Formula, Symmetry, Functional, Result
LaZnAs, P3m1, DFT-PBEsol, "resistivity times mean free path, ρλ (along c) 151.3 10⁻¹⁶ Ω m²; Poisson's ratio (Hill average) 0.235; longitudinal speed of sound in a polycrystal 4.247 km/s; transverse speed of sound in a polycrystal 2.498 km/s; elastic Debye temperature 294.1 K; mean Fermi velocity 4.062 10⁵ m/s"
In3Ga4P4As3, R3m, r2SCAN+rVV10, electron effective mass 0.07 electron masses